Simulation summary

Within DFT-r2SCAN, Ge at the Σ19 (116)[1-10] symmetric tilt grain boundary in bcc Mo (preferred segregation site, areal solute density 1/0.61 nm⁻²) is found to have a minimum Ge-Mo distance from the solute of 2.58 Å, a Ge solute charge from Bader analysis of -0.76 e and a germanium solute atomic volume from Voronoi analysis of 14.4 Å³.
Within DFT-r2SCAN, Bi incorporated on the N sublattice in TaN [P-6m2] is found to have a q<sub>Bader</sub>(Bi) of -0.71 e, a Bi site moment, m(Bi) of 0 μB, a relaxation volume of 24.2 Å³, a minimum Bi-Ta distance of 2.47 Å and a minimum Bi-N distance of 2.98 Å.